{"formula": "MoS3SeW", "sg": "P3m1, No. 156", "case": "Nb atom occupying a W lattice site (Nb_W) (site 1 of 2), 16.7% Nb-doped", "xc": "PBE+D3(BJ)", "lattice constant a [Å]": 3.196, "lattice constant c [Å]": 24.39, "mean distance from the doped site to its 6 nearest neighbours [Å]": 2.495, "change in volume per atom [%]": 0.392}
{"formula": "C15 HfV2", "sg": "Fd-3m", "xc": "DFT-r2SCAN", "lattice constant a [Å]": 7.291, "experiment": "a = 7.4 Å (C15 Laves, 298 K)"}
{"formula": "LaPt2Zn", "sg": "P63/mmc, No. 194", "case": "In atom occupying a Zn lattice site (In_Zn) (site 1 of 3), sublattice concentration 1/6", "xc": "DFT-PBEsol", "lattice constant a [Å]": 5.570, "lattice constant c [Å]": 16.74, "mean distance from the doped site to its 6 nearest neighbours [Å]": 2.720, "change in volume per atom [%]": 1.862}
{"formula": "ordered W0.5Mo0.5Se2", "sg": "P-6m2, No. 187", "case": "Cr atom occupying a W lattice site (Cr_W), +2.4% (0001) epitaxial strain, dopant fraction 1/4", "xc": "rev-vdW-DF2", "remark": "doubtful", "lattice constant a [Å]": 3.358, "lattice constant c [Å]": 12.90, "mean distance from the doped site to its 6 nearest neighbours [Å]": 2.484, "change in volume per atom [%]": -0.480}
{"formula": "CHfNZr", "sg": "Pmn21, No. 31", "xc": "DFT-PBE", "lattice constant a [Å]": 3.221, "lattice constant b [Å]": 5.535, "lattice constant c [Å]": 5.572}
{"formula": "AgCl5Na4", "sg": "C2/m, No. 12", "case": "Se atom occupying a Cl lattice site (Se_Cl) (site 3 of 3), sublattice concentration 1/15", "xc": "DFT-r2SCAN", "lattice constant a [Å]": 6.810, "lattice constant b [Å]": 19.77, "lattice constant c [Å]": 3.978, "mean distance from the doped site to its 6 nearest neighbours [Å]": 2.783, "change in volume per atom [%]": 0.381}
{"formula": "MgZnSnSe4", "sg": "I-4", "xc": "DFT-PBEsol", "lattice constant a [Å]": 5.772, "lattice constant c [Å]": 11.11}
{"formula": "SSeZr", "sg": "P1, No. 1", "case": "Ga atom occupying a Zr lattice site (Ga_Zr) (next to 3 S and 3 Se), sublattice concentration 1/12", "xc": "rVV10", "lattice constant a [Å]": 6.545, "lattice constant b [Å]": 7.106, "lattice constant c [Å]": 7.089, "mean distance from the doped site to its 6 nearest neighbours [Å]": 2.787, "change in volume per atom [%]": -0.060}